Calculated properties

amorphous InGaZnO_x (In/Ga/Zn molar ratio 3/1/2), In atom (bonded to 6 O; 2.61 Å from the defect) at an O vacancy holding one H (charge +1; as H on metal; the missing O was bonded to 3 In and 1 Zn; nearest metals Zn at 1.7 Å, In at 2.2 Å, In at 2.5 Å, In at 2.6 Å and In at 3.4 Å) / LAK on r2SCAN geometries (remark: such values missed their lab check, which had only other elements; a learned potential made the glass; includes a lasting rearrangement of the glass) / C_Q (e²qQ/h) of ¹¹⁵In: 179 MHz
CH3C(CH2)CH2(ads) → CH3C(CH)CH2(ads) + H(ads) on the Mo(321) surface / optB88-vdW//rev-vdW-DF2 (remark: not checked against measurements) / surface reaction energy ΔE, each adsorbate in its own cell: -0.25 eV
the (11-24)[1-100] symmetric tilt grain boundary in hcp Ti / RPBE (remark: not checked against measurements; the work of separation may be too high; may not be converged; may depend on the cell's size; the boundary is a wide layer) / separation energy: 3.37 J m⁻²
gas-phase dissociative ionization e⁻ + AsCl2(NEtMe) → AsCl(NEtMe)⁺ + Cl + 2 e⁻ / B2GP-PLYP-D3(BJ)//ωB97X-D3(BJ) (remark: not checked against measurements) / minimum energy thermochemically required for the reaction at 0 K: 9.92 eV
4H-SiC, Si-site vanadium neighboring H in an interstitial position, 4H polytype, charge 0, Cs symmetry, local vibrational mode: the 2nd highest of 3, a bend or wag of H across its bond to C / DFT-r2SCAN / vibrational frequency in the harmonic approximation: 1324 cm⁻¹ / harmonic wavenumber with deuterium substituted for the hydrogen atom of the defect: 1003 cm⁻¹ / harmonic wavenumber for ¹²C → ¹³C isotopic substitution at a site 1.11 Å from the H atom of the defect: 1320 cm⁻¹
reaction Mo((CH3)3CNH)((CH3)3CN)(NH2)* → Mo((CH3)3CNH2)((CH3)3CN)(NH)* on Mo/N-terminated β-Mo2N(001) / rev-vdW-DF2 (remark: this method puts whole depositions too far uphill; the program warned about an electronic state) / surface reaction energy ΔE, each adsorbate in its own cell: 0.82 eV
InGaZnO4 with an amorphous structure, H atom (of a hydroxyl; nearest O at 0.975 and 1.82 Å; its O has Ga at 1.97 Å (which has 5 O), In at 2.15 Å (6 O)) at interstitial H (charge -1; as a hydroxyl; nearest metals Zn at 2.2 Å, Zn at 2.3 Å, Ga at 2.4 Å, In at 2.7 Å and In at 3.0 Å) / LAK on r2SCAN geometries (remark: such values missed their lab check, which had only other elements; a learned potential made the glass; it may ionize in a larger cell; metals trap two of the electrons, and in HSE06 such forms are almost never as stable as charge +1; includes a lasting rearrangement of the glass) / C_Q (e²qQ/h) of ²H: 0.257 MHz / quadrupole asymmetry parameter η: 0.06
the aqueous reaction H2SO4 + Ge(OH)3(OGe(OH)3) → S(O)2(OH)(OGe(OH)3) + Ge(OH)4, undissociated molecules at 1 mol/L in pure water, no explicit solvent / LC-ωPBE-D3(BJ)/SMD//B3LYP-D4 (remark: checked against only a few measurements) / G(products) − G(reactants) at 25 °C: -1.6 kJ/mol
amorphous TiO2 surface bearing 4.1 OH groups per nm², tetrakis(dimethylamido)titanium adsorbed on a full inhibitor layer of bis(dimethylamino)dimethylsilane (bound by SiMe2(NMe2)2 + H* → SiC4H12N* + C2H7N; 2.0 per nm²), less one molecule per cell,, lateral cell area: 1.46 nm² / transition-state theory on optB88-vdW//r2SCAN+rVV10 (remark: not checked against measurements; one patch of a glass that a learned potential made; with estimated vibrations) / Arrhenius desorption activation energy of the intact molecule at 250 °C: 1.52 eV / log10 of the rate constant for non-dissociative desorption in s⁻¹ at 150 °C: 6.2 / log10 of the rate constant for non-dissociative desorption in s⁻¹ at 250 °C: 9.6 / log10 of the rate constant for non-dissociative desorption in s⁻¹ at 350 °C: 12.0
amorphous Ga-Zn oxide (Ga:Zn = 2:1), Ga atom (neighbours O at 1.81, 1.85, 1.88 and 1.94 Å; nearest metal Ga at 2.79 Å; 4.61 Å from the defect) at an O vacancy holding one H (charge 0; as H on metal; the missing O was bonded to 2 Ga and 1 Zn; nearest metals Zn at 1.9 Å, Ga at 2.0 Å, Ga at 2.5 Å, Ga at 2.7 Å and Ga at 3.2 Å) / LAK on r2SCAN geometries (remark: not checked against measurements; a learned potential made the glass; the isotropic part lacks core polarization; this form is never the stable one in HSE06) / A_iso(⁶⁹Ga): 18.3 MHz / principal value of A(⁶⁹Ga) with the smallest magnitude: 17.2 MHz / ⁶⁹Ga hyperfine coupling Ayy (intermediate-magnitude principal value): 18.2 MHz / ⁶⁹Ga hyperfine principal value (largest in magnitude): 19.4 MHz
otherwise uncovered Si(001)-2×1 surface, one Ge atom buried just below the reacting site, reaction PH2* → PH* + H* (decomposition of an adsorbed fragment; the group's H moves to a surface Si atom that is two bonds from its site, and its P atom bonds to a surface Si atom that is bonded to its site) at the two atoms of one dimer (Si-PH2 and Si-H), 2.36 nm² slab cell / rev-vdW-DF2//r2SCAN+rVV10 (remark: not checked against measurements; a bare dimer is flat rather than buckled in some state) / reaction energy, E(products) − E(reactants): 0.11 eV / reaction energy to the product, at the best site found: -0.62 eV
gaseous Hf(MeCp)2(OMe), name: methoxobis(methylcyclopentadienyl)hafnium / ωB97M-V//ωB97X-D3(BJ) (remark: more diffuse functions might bind the anion more) / Hf(5d) character of the attached electron's orbital at the anion's equilibrium geometry: 55 % / C(2p) character of the attached electron's orbital at the anion's equilibrium geometry: 26 % / Hf(6s) character of the attached electron's orbital at the anion's equilibrium geometry: 13 % / RMS radius of the excess-electron orbital in the relaxed anion: 2.2 Å
SiCl2F2(ads) → SiCl2F(ads) + F(ads) on Si-terminated CoSi2(111) / harmonic transition-state theory on optB88-vdW//rev-vdW-DF2 (remark: the same calculation in rev-vdW-DF2 missed its lab check on barriers) / log10 kf(200 °C) in s⁻¹: 0.3 / log10 kf(300 °C) in s⁻¹: 2.4 / log10 kf(400 °C) in s⁻¹: 3.8 / log₁₀(k_−1/s⁻¹), reverse step, per site with θ = 1 for each reacting adsorbate, T = 300 °C: -1.1 / log10 γ at 300 °C, γ = reaction probability per gas-surface collision: -10.4
clean copper (111) versus OH-terminated amorphous SiO2 (4.1 OH/nm²), initial uptake of (cyclopentadienyl)tris(dimethylamido)hafnium after the inhibitor hexanethiol (100 Pa; a full layer wherever it stays), 10 Pa precursor partial pressure / transition-state theory on rev-vdW-DF2//r2SCAN+rVV10 (no better than guessing on published processes) (remark: this method missed its lab check on sticking probabilities; first steps on ideal surfaces, not a film's selectivity; one patch of a glass that a learned potential made; the limits are for a further step that takes 1 s or no time; the slab has a lower form; this approach missed its lab check on selectivity; uptake on Cu(111) is rough) / lower bound on log10(r_uptake on Cu(111) / r_uptake on SiO2) at 150 °C: -51.8 / lower bound on log10(r_uptake on Cu(111) / r_uptake on SiO2) at 250 °C: -43.7 / maximum log10 ratio of uptake rates, Cu(111) over SiO2, at 150 °C (upper bound): -42.5 / maximum log10 ratio of uptake rates, Cu(111) over SiO2, at 250 °C (upper bound): -35.6
dissociation of adsorbed cyclo[CH2CH2CH2CH2CH2] into cyclo[CH2CH2CH2CH2CH]* and H* on Ru(10-15) / optB88-vdW//rev-vdW-DF2 (remark: the same calculation in rev-vdW-DF2 missed its lab check) / forward barrier Ea,fwd, referenced to the adsorbed reactant: 0.27 eV / apparent activation energy relative to the gas-phase reactant: -0.52 eV
amorphous indium zinc oxide (In:Zn = 1:5 in atomic ratio) with interstitial hydrogen, sample-averaged value / HSE06 + transition-state theory with r2SCAN prefactors (remark: a learned potential made the glass; the activation energy is too high, to judge by measurements) / log₁₀(D / cm² s⁻¹) at 100 °C for EF = E_CBM, including trapping at q = -1: -16.7 / log₁₀(D / cm² s⁻¹) at 200 °C for EF = E_CBM, including trapping at q = -1: -13.5 / log₁₀(D / cm² s⁻¹) at 300 °C for EF = E_CBM, including trapping at q = -1: -11.4 / log₁₀(D / cm² s⁻¹) at 400 °C for EF = E_CBM, including trapping at q = -1: -10.0